Calculated properties

| Formula | Symmetry | Case | Theory | Result |
|---|---|---|---|---|
| In1 N6 Sc2 Y3 | Cmmm, #65 | (010) facet, slab thickness = 21.3 Å | r2SCAN meta-GGA | specific surface energy 1.13 J/m2 |
| Ni4 Sn2 Sr1 | I4/mcm, #140 | (101) facet, slab thickness = 8.2 Å | r2SCAN meta-GGA | specific surface energy 1.22 J/m2 |
| Ni1 Rh1 Ru1 Ta1 | Pmmm, #47 | Fe$_{Ru}$ defect, 1/8 substitution | r2SCAN meta-GGA | substitution energy E$_{sub}$ 0.15 eV |
| D019 MoIr$_{3}$ | - | Mn$_{Mo}$ defect, 1/6 substitution | TASK | DOS within ~0.4 eV of E$_{F}$ 0.501 states/eV per atom; near-E$_{F}$ spin polarization 11.67 %; total spin magnetic moment of the cell 4.561 Bohr magnetons; maximum spin magnetic moment on a single atom 4.043 Bohr magnetons |